a PtSSe (Se-Pt-S from the bottom) on GaS bilayer in AbbA CaB stacking (stacking listed bottom to top, anions in uppercase, layers strained to a common in-plane lattice constant) was studied in r²SCAN+rVV10 (remark: not checked against measurements), where its interlayer sliding energy relative to the AbbA BcA registry equals -5.74 meV per unit cell, its interlayer gap Δz between the interfacial atomic planes equals 3.182 Å, its ΔV (top vacuum − bottom vacuum) equals -788.6 mV, its ω_shear (rigid layers) equals 16.0 cm⁻¹, its rigid-layer breathing mode frequency equals 27.7 cm⁻¹ and its net electron gain of the top layer from the bottom layer equals 1.27 ×10¹² cm⁻².
Within r²SCAN ΔSCF, a Zn atom (neighbours O at 1.92, 1.96 and 1.97 Å; H at 1.64 Å; nearest metal Zn at 2.71 Å; 1.64 Å from the defect) at interstitial H (charge -1; as H on metal; nearest metals Zn at 1.6 Å, In at 1.9 Å, Zn at 2.2 Å, In at 3.2 Å and In at 3.2 Å) in amorphous In-Zn oxide (In:Zn = 1:1) (remark: not checked against measurements; a learned potential made the glass; usually not the lowest form at this charge; without the cell's charged background, about 0.2 eV higher per unit of positive charge) is found to have a Zn 2p core-level binding energy shift relative to the Zn average in the defect-free film of 0.09 eV.
N on O's site next to a vacancy of O in rhombohedral LaAlO3 in R-3c (charge +1, atom: N with 2 Al at 1.86 to 1.95 Å and 4 La at 2.56 to 2.75 Å, part of the defect) was studied in r2SCAN meta-GGA, where its ground-state q_Bader(N) equals -2.04 e.
gaseous Mo(OSiH2OSiH2N(CH3)2)(N(CH3)2)3 was studied in PBE0-D3(BJ)//ωB97X-D3(BJ), where its ET − ES equals 31.3 kJ/mol.
thermal ALD of W on W(110) from WCl5, then B2H6 (doses: 10 Pa for 2 s then 100 Pa for 10 s, with 5 s purges) was studied in a mean-field microkinetic model on rev-vdW-DF2 (worse than guessing on published processes) (remark: this model missed its lab check; by-products leave only because the model's crowding weakens their binding; self-limited growth), where its net per-cycle W growth at 200 °C equals 4.7 atoms/nm², its net per-cycle W growth at 300 °C equals 7.8 atoms/nm² and its net per-cycle W growth at 400 °C equals 14 atoms/nm².
Within DLPNO-CCSD(T)/CBS//B3LYP-D4 plus ωB97M-V/SMD solvation, the aqueous reaction with reactants S(O)₂(OH)(OOH) and GeH₂(OH)(SiH₃) and products H₂SO₄ and GeH₂(OH)(OSiH₃) (solutes in molecular (undissociated) form, 1 M in pure water, implicit solvation only) (remark: checked against only a few measurements) is found to have a free energy of reaction ΔGr (T = 25 °C) of -478.9 kJ/mol.
A surface O atom (bonded to H and Zn, and to Cl of the adsorbate; 0.6 Å above the adsorbate-free surface's top heavy atom) beside intact adsorbed Cl2 on hydroxylated wurtzite ZnO(0001) (5.6 bridging OH/nm²) (areal coverage of 0.92 per square nanometer) was studied in r²SCAN ΔSCF on r²SCAN+rVV10 geometries (remark: its lab check passed, but had no case like this; the slab has an unscreened polarization field; partly dissociated, with a bond stretched by over 18%; the slab's own field lowers the top's lines by roughly 0.2 eV against the substrate's; at best metastable, as a reacted form is lower; a bond of the surface opens; less sure, as electrons probably drifted into a level that the hole pulls down), where its binding energy Eb of the oxygen 1s level with respect to the vacuum level of the surface without adsorbates (calibrated to one measured line) equals 535.63 eV and its O 1s binding energy shift relative to the substrate peak equals 2.36 eV.
Within LAK on r²SCAN geometries, an In atom (bonded to 6 O; 2.74 Å from the defect) at an O vacancy holding two H (charge +2; as one H on metal and a hydroxyl; the missing O was bonded to 3 In and 1 Ga; nearest metals In at 2.1 Å, In at 2.2 Å, Ga at 2.4 Å, In at 2.4 Å and Ga at 3.7 Å) in amorphous In-Ga-Zn-O (In:Ga:Zn = 3:2:1) (remark: such values missed their lab check, which had only other elements; a learned potential made the glass) is found to have a C_Q (e²qQ/h) of ¹¹⁵In of 169 MHz.